Simulation summary

NH3-assisted aqueous-phase reaction Ge(GeH3)3-GeH3 + H2O (Ge–Ge cleavage, Ge cluster model), 3 extra explicit H2O, [etchant] = 1 M, direct route, no adduct
functional: PBE0-D3(BJ)/SMD//B3LYP-D4
remark: this method missed its lab check; ωB97M-V's barriers for Ge and SiGe are far above those from measured etch rates
Gibbs energy barrier at 25 °C (largest rise from the reactants or any minimum reached first): 140.7 kJ/mol
log10 of the Eyring rate per bond in s⁻¹ (25 °C, 1 mol/L of etchant): -11.9

beta-silicon nitride in P6_3/m, hexagonal, Ge–Mg defect pair (Ge_Si–Mg_Si), charge -1, spin 1/2, about Cs symmetry, nucleus: N with 1 Si at 1.73 Å, 1 Ge at 1.82 Å and 1 Mg at 2.00 Å, with the most spin
functional: HSE
principal ¹⁴N hyperfine value (smallest in size): -11.4 MHz
principal ¹⁴N hyperfine value (middle in size): -11.9 MHz
principal ¹⁴N hyperfine value (largest in size): 99.4 MHz
core-polarization part of the isotropic ¹⁴N hyperfine coupling: -36.7 MHz

loss of one Cl atom from adsorbed AlCl3 to the Rh(100) surface, leaving AlCl2* and Cl*
functional: RPBE//rev-vdW-DF2
remark: this method puts whole depositions too far uphill
reaction energy (each species adsorbed separately): -0.35 eV

hydroxylated α-Al2O3(0001) with a bridging OH density of 15.3 nm⁻², band of the bend of OH bonded to two Al (mixed with the Si-O stretch of O bonded to two Al and Si; the higher in wavenumber of 2 such; 7 modes per cell) at the reacting site before the step O-SiMe3* + ZnEt2 → O-ZnEt* + SiMe3Et (earlier: SiMe3(NMe2) binds at O-H and loses NMe2 as HNMe2), A_cell = 1.4 nm²
functional: rev-vdW-DF2
remark: such values missed their lab check in r2SCAN+rVV10
harmonic wavenumber (intensity-weighted mean): 905 cm-1

hydroxylated (101) face of α-cristobalite SiO2 with 4.9 OH nm⁻² present as single silanols, band of the Mo-Cl stretch of Cl bonded to Mo (one mode per cell) at the reacting site after the step O-MoCl4* + H2O → O-MoCl3(OH)* + HCl (earlier: MoCl5 binds at O-H and loses Cl as HCl), A_cell = 1.6 nm²
functional: GGA-PBEsol
remark: the product may have lower forms
mean length of the stretching bonds: 2.259 Å

an N vacancy with added 2 H near the interface of Al2O3 on GaN(0001), 1.5 Å into the GaN from interface 1, the Ga face, (0001), of GaN against Al2O3
functional: TASK
remark: one site in one model; a metastable level in HSE06; the same calculation in HSE06 missed its lab check
transition level above valence band of GaN (+2/+1): 0.13 eV
transition level above valence band of GaN (+1/0): 2.88 eV
transition level above valence band of GaN (0/-1): 2.00 eV

cubic boron phosphide, Cd atom occupying a B lattice site (Cd_B), atoms exchanged with reservoirs of the pure elements
functional: HSE
remark: not converged with the cell's size; not checked against measurements
formation energy with Fermi level in mid gap: 5.46 eV
most stable charge with Fermi level in mid gap: -1 e
formation energy with Fermi level at valence band top (charge +1): 5.50 eV
formation energy with Fermi level at valence band top (charge 0): 5.71 eV
formation energy with Fermi level at valence band top (charge -1): 6.44 eV

(010) surface of α-MoO3 with 3.1 HCl per nm² adsorbed on the clean surface, reaction HCl(g) → HCl(surface, split or whole), A = 1.29 nm² per surface cell
functional: HSE06//r2SCAN+rVV10
remark: not checked against measurements; a rebuilt layer, which a real surface needn't reach; the slab may be too thin
mean reaction energy (from zero up to this coverage): -0.18 eV
mean reaction energy (from 1.5 per nm² up to this coverage): -0.34 eV

NH3(ad) → NH2(ad) + H(ad) on Cp/Mo(321) (Cp precoverage 2.4 × 10¹⁴ cm⁻²), lateral cell area: 1.67 nm²
functional: harmonic transition-state theory on rev-vdW-DF2
remark: this method missed its lab check on clean surfaces' barriers; the layer rearranges into a lower form than its reference; the layer has a lower arrangement that the search missed
log10 of the backward rate constant in s⁻¹ (300 °C, per site at unit coverages): -4.8

amorphous In-Ga-Zn-O (In:Ga:Zn = 1:3:2), In atom (bonded to 5 O; 3.37 Å from the defect) at an O vacancy (charge 0; the missing O was bonded to 1 In and 2 Zn; nearest metals Zn at 1.8 Å, In at 1.8 Å, Zn at 1.8 Å, In at 3.4 Å and In at 3.4 Å)
functional: r²SCAN
remark: not checked against measurements; a learned potential made the glass; with the core hole its sign may differ
initial-state In 1s binding-energy shift (relative to its element's mean in the defect-free film): 0.09 eV
initial-state In 1s binding-energy shift (relative to the same atom without the defect): 0.05 eV

Sb2Te3, recoiling Sb atom, tetradymite structure, bonded to 6 Te, 140-atom cell at 0 K, at r2SCAN+rVV10's lattice, kicked along [-0.84 1 -0.16 -0.28], 14° from pointing at a bonded neighbour, on a line that passes 0.8 Å from the Te atom 3.1 Å ahead, one trajectory after a recoil of 10.9 eV
functional: RPBE on r2SCAN geometries
remark: not checked against measurements
energy stored in the relaxed damage: 1.13 eV

GaAlAs2 (space group P-4m2) in which Te replaces 3.12% of the As atoms (6.8×10²⁰ cm⁻³), ordered alloy, neutral dopants in a periodic supercell, undoped r2SCAN lattice parameters, without SOC
functional: HSE06 on r2SCAN geometries
remark: this method missed its lab check
optical effective mass along c (undoped host with as many electrons in rigid bands): 0.368 m_e
optical effective mass perpendicular to c (undoped host with as many electrons in rigid bands): 0.307 m_e

wurtzite AlN alloyed with Mg and Ge at 8.33% and 8.33% of the cation sites, respectively, zero stress, one Al40Mg4Ge4N48 special quasirandom structure (SQS)
functional: HSE06 on r2SCAN+rVV10 geometries
remark: this method missed its lab check
calculated band gap (counting any defect levels): 4.41 eV

ScF3 (100) facet at its site of sixfold coordination, ligand transfer F* + TiCl4 → Cl* + TiFCl3, which hands Cl to a top Sc atom (originally bonded to 6 F), A = 1.62 nm² per surface cell
functional: transition-state theory on ωB97M-V//r2SCAN+rVV10
remark: r2SCAN+rVV10 missed its lab check on barriers; a higher saddle may lie on the way; a lower path may exist; the products lie above the transition state
log10 of the rate constant of crossing the barrier in s⁻¹ (from the adsorbed state, 150 °C): 3.9
log10 of the rate constant of crossing the barrier in s⁻¹ (from the adsorbed state, 250 °C): 5.7
log10 of the rate constant of crossing the barrier in s⁻¹ (from the adsorbed state, 350 °C): 6.9

amorphous In-Ga oxide (In:Ga = 3:1), In atom (bonded to 5 O at 2.06 to 2.27 Å), defect-free, quenched sample 6
functional: r2SCAN with semicore states
remark: such values missed their lab check, which had only other elements; a learned potential made the glass
quadrupole coupling C_Q of ¹¹⁵In: 400 MHz

amorphous InZnO_x (In/Zn = 2/1), Zn atom (bonded to 4 O at 1.91 to 2.07 Å), no defects, quench #3
functional: LAK on r2SCAN geometries
remark: such values missed their lab check; a learned potential made the glass
quadrupole coupling C_Q of ⁶⁷Zn: -14.6 MHz

Ga–As bond oxidation in Ga(OH)2(H2O)-AsH2 (GaAs cluster model) by aqueous Br2, 3 additional explicit water molecules, 1 M etchant, stepwise oxidation
functional: ωB97M-V/C-PCM//B3LYP-D4
remark: this method missed its lab check; includes the metal's uptake of water; the metal may hold too few waters
Gibbs energy of the first intermediate relative to the separated reactants (with the bond whole and no new group other than water on the metal after the oxidant has split, 25 °C): -122.3 kJ/mol

iridium (Ir) in Fm-3m, cubic, (111) cleavage through a layer of substitutional Al on Ir sites, 3.91 Al atoms/nm² (1 per 4 primitive surface cells), charge-neutral supercell, cleaved between atomic layers 2.22 Å apart
functional: r²SCAN
rigid separation energy (rigidly separated, far apart): 5.118 J/m²

clean Ta(110), surface Ta atom (bonded to 10 Ta, and to Cl of the adsorbate; level with the adsorbate-free surface's top heavy atom; one of 6 alike) beside intact adsorbed HfCl4, coverage = 0.81/nm2
functional: RPBE ΔSCF on r2SCAN+rVV10 geometries
remark: its lab check passed, but had no case like this; partly dissociated, with a bond stretched by over 18%
core-level Ta 4f7/2 binding energy (from the Fermi level, calibrated to one measured line): 22.08 eV
core-level Ta 4f7/2 binding-energy shift (relative to the substrate's own line): 0.51 eV

amorphous InGaO_x (In/Ga = 1/2), Ga atom (bonded to 6 O at 1.91 to 2.29 Å), no defects, quench #3
functional: r2SCAN with semicore states
remark: such values missed their lab check; a learned potential made the glass
quadrupole coupling C_Q of ⁷¹Ga: -8.9 MHz

clean m-HfO2(-111), ligand transfer O* + GeF4 → O-GeF3* + F*, which hands F to a top Hf atom (originally bonded to 6 O), A = 1.31 nm² per surface cell
functional: RPBE//r2SCAN+rVV10
remark: not checked against measurements
adsorption energy before reaction (negative if bound): -0.80 eV
reaction energy (from the separated reactants to the product): -1.13 eV

wurtzite GaN in P63mc, P on N's site next to interstitial Be, charge +1, spin 1/2, about Cs symmetry, nucleus: Ga with 3 N at 1.92 Å and 1 P at 2.24 Å, 4.3 Å from the atom with the most spin
functional: HSE
remark: this charge is never the stable one
quadrupole coupling eQVzz/h of ⁶⁹Ga: 24.3 MHz
field-gradient asymmetry η: 0.09
net spin on the atom (in its Voronoi cell): 0.025 electrons
net s spin on the atom (in its PAW sphere): 0.009 electrons
net p spin on the atom (in its PAW sphere): 0.011 electrons
net d spin on the atom (in its PAW sphere): 0.002 electrons

bare, unpassivated (10-10) AlN, B atom (in BF2; bonded to 2 F, and to N of the surface) of reacted BF3 (split into BF2 (on Al and N) and F (on Al)), coverage = 1.08/nm2
functional: PBEsol ΔSCF on r2SCAN+rVV10 geometries
remark: its lab check passed, but had no case like this; other products may be lower; less sure, as electrons probably drifted into a level that the hole pulls down
core-level B 1s binding energy (from the vacuum level of the adsorbate-free surface, calibrated to one measured line): 199.05 eV

HfC in Fm-3m, Rh on C's site
functional: r²SCAN
remark: not checked against measurements
solution energy (against bulk Rh and diamond): 4.91 eV